First-principles data

Pd<sub>3</sub>Ag<sub>2</sub>CuSn<sub>2</sub> in Pmm2, As replacing Sn (As<sub>Sn</sub>) (site 1 of 2), 25% As doping / DFT-PBEsol / near-Fermi-level density of states (DOS, window half-width ≈ 0.4 eV) 0.409 states/eV per atom
1T-TiSe<sub>2</sub> in P-3m1, As replacing Se (As<sub>Se</sub>), 12.5% As doping / vdW-DF-C09 / near-Fermi-level density of states (DOS, window half-width ≈ 0.4 eV) 0.319 states/eV per atom
MnCo<sub>2</sub>Ge in Fm-3m, neutral vacant Co site (Va<sub>Co</sub>), 32 atoms/cell / DFT-PBE / near-Fermi-level density of states (DOS, window half-width ≈ 0.4 eV) 0.442 states/eV per atom / spin polarisation of the electronic states near the Fermi level 63.57 % / total spin magnetic moment of the cell 37.06 μB / largest on-site spin moment 3.151 μB
A15 Ti<sub>3</sub>Ir in Pm-3n / DFT (r2SCAN) / near-Fermi-level density of states (DOS, window half-width ≈ 0.4 eV) 1.213 states/eV per atom
Au3Mg2 in P-3m1 / DFT-PBEsol / near-Fermi-level density of states (DOS, window half-width ≈ 0.4 eV) 0.336 states/eV per atom
Ti<sub>4</sub>C<sub>3</sub>N in R-3m, neutral vacant C site (Va<sub>C</sub>) (site 2 of 2), 32 atoms/cell / DFT (LDA) / near-Fermi-level density of states (DOS, window half-width ≈ 0.4 eV) 0.282 states/eV per atom
Hf<sub>3</sub>Ge<sub>2</sub> in P4/mbm / DFT-PBEsol / near-Fermi-level density of states (DOS, window half-width ≈ 0.4 eV) 0.629 states/eV per atom
Hf2Nb2C2PN in I4/mmm / DFT (r2SCAN) / near-Fermi-level density of states (DOS, window half-width ≈ 0.4 eV) 0.391 states/eV per atom
Hf<sub>4</sub>CN<sub>2</sub> in Cmme, neutral C on the N site (C<sub>N</sub>) (site 2 of 2), 28 atoms/cell / DFT-PBEsol / near-Fermi-level density of states (DOS, window half-width ≈ 0.4 eV) 0.463 states/eV per atom
face-centered cubic Li / DFT-PBEsol / near-Fermi-level density of states (DOS, window half-width ≈ 0.4 eV) 0.509 states/eV per atom / G<sub>VRH</sub> 5.75 GPa / E<sub>Hill</sub> 15.14 GPa / stiffness matrix element C11 16.31 GPa / stiffness matrix element C12 12.41 GPa / stiffness matrix element C44 11.40 GPa [experiment: Li (phase not stated): shear modulus 4.2 GPa (83 K, low reliability), Young's modulus 11.5 GPa (83 K, low reliability)]
α′-Ag<sub>3</sub>In / vdW-DF (remark: doubtful: the k-mesh, or the interpolation on it, may be too coarse) / near-Fermi-level density of states (DOS, window half-width ≈ 0.4 eV) 0.341 states/eV per atom
Hf3ZrAl12 in Amm2 / DFT-PBEsol (remark: doubtful: it relaxed to a cell whose proportions differ from the given one's by over 8%) / near-Fermi-level density of states (DOS, window half-width ≈ 0.4 eV) 0.296 states/eV per atom / alloy formation enthalpy from the Fmmm parent compounds ZrAl<sub>3</sub> and HfAl<sub>3</sub> -0.012 meV per atom
HfZrTi<sub>2</sub>Ge<sub>4</sub>Si<sub>4</sub> in C222 / DFT (r2SCAN) / near-Fermi-level density of states (DOS, window half-width ≈ 0.4 eV) 0.331 states/eV per atom / alloy formation enthalpy from the F222 parent compounds ZrTiGe<sub>2</sub>Si<sub>2</sub> and HfTiGe<sub>2</sub>Si<sub>2</sub> 0.091 meV per atom
Nb<sub>4</sub>CN<sub>3</sub> in Cm, neutral vacant N site (Va<sub>N</sub>) (site 3 of 3), 24 atoms/cell / DFT-PBE / near-Fermi-level density of states (DOS, window half-width ≈ 0.4 eV) 0.354 states/eV per atom
CoNiSi<sub>4</sub> in R-3m, Al replacing Si (Al<sub>Si</sub>) (10-fold site), substituted fraction x = 1/16 / RPBE / near-Fermi-level density of states (DOS, window half-width ≈ 0.4 eV) 0.237 states/eV per atom
CaIn in I4/mmm / vdW-DF-cx / near-Fermi-level density of states (DOS, window half-width ≈ 0.4 eV) 0.445 states/eV per atom
Pd<sub>6</sub>Pt<sub>2</sub>GeSi<sub>7</sub> in Pm / DFT-PBEsol / near-Fermi-level density of states (DOS, window half-width ≈ 0.4 eV) 0.287 states/eV per atom / alloy formation enthalpy from the Pm parent compounds Pt<sub>8</sub>GeSi<sub>7</sub> and Pd<sub>8</sub>GeSi<sub>7</sub> -8.758 meV per atom
PdCoIr<sub>2</sub>Si<sub>8</sub> in Cmmm, Cu replacing Ir (Cu<sub>Ir</sub>), substituted fraction x = 1/4 / PW91 / near-Fermi-level density of states (DOS, window half-width ≈ 0.4 eV) 0.224 states/eV per atom
TaNb<sub>3</sub>N<sub>4</sub> in P-6m2, neutral vacant Nb site (Va<sub>Nb</sub>) (site 2 of 2), 32 atoms/cell / DFT-PBE / near-Fermi-level density of states (DOS, window half-width ≈ 0.4 eV) 0.285 states/eV per atom
Pt<sub>2</sub>Si<sub>3</sub> in P6<sub>3</sub>/mmc, neutral vacant Si site (Va<sub>Si</sub>) (6-fold site), 30 atoms/cell / DFT-PBEsol / near-Fermi-level density of states (DOS, window half-width ≈ 0.4 eV) 0.309 states/eV per atom
WMo<sub>3</sub>N<sub>4</sub> in Fmm2, C replacing N (C<sub>N</sub>) (next to 5 Mo and 1 W), substituted fraction x = 1/12 / DFT-PBEsol / near-Fermi-level density of states (DOS, window half-width ≈ 0.4 eV) 0.500 states/eV per atom
HfVO<sub>4</sub> in I-4m2 / AM05 (remark: doubtful) / near-Fermi-level density of states (DOS, window half-width ≈ 0.4 eV) 0.443 states/eV per atom / spin polarisation of the electronic states near the Fermi level 90.78 %
AgCuAs2Te2 in Pmn21, No. 31, phosphorus-for-tellurium substitution (next to 3 Ag and 1 As), sublattice concentration 1/8 / AM05 / near-Fermi-level density of states (DOS, window half-width ≈ 0.4 eV) 0.252 states/eV per atom
Hg<sub>2</sub>AsI in R3m, Te replacing I (Te<sub>I</sub>), substituted fraction x = 1/7 / DFT (LDA) / near-Fermi-level density of states (DOS, window half-width ≈ 0.4 eV) 0.099 states/eV per atom